Simulation summary

gas-phase ligand exchange between RuF5 and GeH4 to form RuHF4 and GeH3F
functional: PW6B95-D3(BJ)//ωB97X-D3(BJ)
remark: not checked against measurements
Δ_rH(298 K): -140.7 kJ/mol

rhombohedral LaAlO3 in R-3c, Sr on La's site next to interstitial H, charge 0, C1 symmetry
functional: DFT-r2SCAN
hydrogen–oxygen bond distance in the defect center: 0.983 Å
H...O separation between the hydrogen of the defect and the closest acceptor it points towards: 1.724 Å
total magnetic moment (spin contribution): 0 μB

otherwise H-terminated AlN(0001), reaction GaCl3(g) + NH2* → NH(GaCl2)* + HCl(g) (exchange with a surface group; the two bonds swap partners) at a surface Al atom, H on 3 of every 4 surface atoms, including a neighbouring Al, 1.00 nm² slab cell
functional: r2SCAN+rVV10
remark: not checked against measurements; the surface rearranged as it relaxed
ΔE_rxn from the separated reactants to the separated products: -0.65 eV

MnCl2(10-14), reaction Mn(CH3COO)* + Cl* → Mn vacancy + MnCl(CH3COO)(g) at a top Mn atom (originally bonded to 5 Cl), 1.58 nm² cell
functional: rev-vdW-DF2//r2SCAN+rVV10
remark: not checked against measurements
energy required for desorption of the etch product: 2.41 eV

amorphous phase of In-Ga-Zn-O with 4:1:1 cation stoichiometry, metal with a share of the trapped electrons at an O vacancy (charge 0)
functional: LAK ΔSCF on r2SCAN geometries
remark: not checked against measurements; a learned potential made the glass; some sites may ionize in a larger cell; some sites aren't minima in HSE06; some sites include a lasting rearrangement of the glass
avg. ΔBE(In 3d) (7 sites bonded to 5 O, vs. mean In BE of the defect-free film): -0.22 eV

excess Fe atom dissolved in fluorosilicate glass (SiOF) at 7% F, averaged over cells with only the lowest-energy site of each counted
functional: r2SCAN+rVV10 on r2SCAN geometries
remark: not checked against measurements; the glass is a bond-switching model; inside a band
charge-state transition level (+3/+2) referenced to the VBM: -1.32 eV

indium gallium oxide (amorphous, 1 In per 2 Ga), O atom (bonded to 1 In and 2 Ga; 3.32 Å from the defect) at an O vacancy with one H 2.3 Å away (charge -1; as H on metal; the missing O was bonded to 1 In and 3 Ga; the metals nearest to the vacant site are Ga at 1.6 Å, Ga at 1.7 Å, Ga at 2.3 Å, In at 2.7 Å and Ga at 3.3 Å)
functional: LAK on r2SCAN geometries
remark: such values missed their lab check; a learned potential made the glass; metals trap two of the electrons, and in HSE06 such forms are almost never as stable as charge +1
¹⁷O C_Q: 5.42 MHz

(0001) face of alpha-quartz SiO2 bearing 9.7 fluorine atoms per square nanometer, etch step (*O)SiF3 + CF4(g) → *OCF3 + SiF4(g) (CF4 breaking the last Si-O back bond; once the site has reacted with 1 HF), supercell cross-section 1.44 nm²
functional: transition-state theory on RPBE//r2SCAN+rVV10
remark: r2SCAN+rVV10 missed its lab check on barriers
common logarithm of the rate in s⁻¹ per empty site for crossing the barrier from the gas at 1 Torr and 25 °C: -94.1
common logarithm of the rate in s⁻¹ per empty site for crossing the barrier from the gas at 1 Torr and 250 °C: -53.4
common logarithm of the rate in s⁻¹ per empty site for crossing the barrier from the gas at 1 Torr and 600 °C: -31.6

amorphous In-Ga-Zn oxide (In:Ga:Zn = 1:1:4), Ga atom (bonded to 4 O; 2.94 Å from the defect) at an O vacancy (charge +2; the missing O was bonded to 1 Ga and 2 Zn; nearest metals Zn at 2.1 Å, Zn at 2.3 Å, Ga at 2.9 Å, Zn at 3.1 Å and Zn at 3.2 Å)
functional: DFT-r2SCAN
remark: such values missed their lab check; a learned potential made the glass
⁷¹Ga C_Q: 28.1 MHz
asymmetry parameter of the nuclear quadrupole interaction: 0.70

fluorinated rutile GeO2(110), with 5.6 terminal F and 5.6 bridging F per nm², recoil ejection of F from the surface, outermost F atom with 1 F-Ge bond to the surface, recoil along the outward surface normal, 1.07 nm² cell, 0 K
functional: r2SCAN+rVV10 on r2SCAN geometries
remark: not checked against measurements
single-point removal energy of neutral F with no geometry optimization: 5.03 eV

clean Pt(111), Cl atom (in Cl4W; bonded to W; one of 3 alike) of the adsorbed product of the step WCl5 → WCl4* + Cl*, adsorbate coverage of 0.94 per nm²
functional: r2SCAN on r2SCAN+rVV10 geometries
remark: the program warned about the relaxation's electronic state; the product may have lower forms
ground-state Bader charge of Cl: -0.44 e
atoms-in-molecules (AIM) charge on Cl with the core vacancy present and its charge counted: 0.05 e
gain in QTAIM electron population of the adsorbate due to the core hole (exaggerates the charge transfer): 0.78
spread of the Cl 2p3/2 initial-state shifts across like atoms (highest minus lowest): 0.13 eV

B-O bond-breaking step in the etching of borosilicate glass by aqueous F⁻ (cluster model B(OH)2-OSi(OH)3), 1 extra explicit water, etchant concentration 1 mol dm⁻³, secondary associative pathway (the lowest path found is another)
functional: ωB97M-V/C-PCM//B3LYP-D4
remark: this method missed its lab check; with so few waters the barrier may be far off
largest free energy barrier at 25 °C measured from the reactants or any preceding minimum: 98.9 kJ/mol

the aqueous oxidation of the Si-Si bond of Si(SiH3)(OH)2-SiH3 (a cluster model of silicon) by HO2⁻, 1 further explicit water, etchant at 1 mol/L, multistep oxidation
functional: PBE0-D3(BJ)/SMD//B3LYP-D4
remark: this method missed its lab check; rough, as its top isn't a saddle; with so few waters the barrier may be far off
largest free energy barrier at 25 °C measured from the reactants or any preceding minimum: 30.5 kJ/mol
common logarithm of the transition-state theory (TST) rate per bond per second in 1 molar etchant at 25 °C: 7.5

4H-silicon carbide, aluminum–beryllium complex (Al_Si–Be_Si), 4H polytype, charge -1, spin 1, on the hexagonal site of Si and the hexagonal site of Si, about C1 symmetry, nucleus: C with 2 Si at 1.84 to 1.85 Å, 1 Be at 1.85 Å and 1 Al at 2.00 Å, 3.2 Å from the atom with the most spin
functional: r2SCAN on HSE06 geometries
remark: the ground state is unsure; in a test radical the isotropic part was over 25% off the all-electron value
carbon-13 contact hyperfine coupling: 34.4 MHz
anisotropic ¹³C HFC A_aniso (A∥ = A_iso + 2A_aniso): 16.4 MHz

amorphous phase of In-Ga-Zn-O with 3:2:1 cation stoichiometry, O atom (bonded to 2 In and 2 Ga; 3.31 Å from the defect) at an O vacancy with one H 6.8 Å away (charge +1; as H on metal; the missing O was bonded to 2 In, 1 Ga and 1 Zn; the metals nearest to the vacant site are Zn at 1.9 Å, In at 1.9 Å, Ga at 2.3 Å, In at 2.5 Å and In at 3.4 Å)
functional: LAK on r2SCAN geometries
remark: such values missed their lab check; a learned potential made the glass; includes a lasting rearrangement of the glass
¹⁷O C_Q: 2.79 MHz

a-Ga2O3, Ga atom (bonded to 4 O; 3.29 Å from the defect) at interstitial H (charge -1; as H on metal; nearest metals Ga at 1.6 Å, Ga at 2.8 Å, Ga at 2.9 Å, Ga at 3.0 Å and Ga at 3.2 Å)
functional: HSE06 on r2SCAN geometries
remark: such values missed their lab check; a learned potential made the glass; usually not the lowest form at this charge
⁷¹Ga C_Q: 23.1 MHz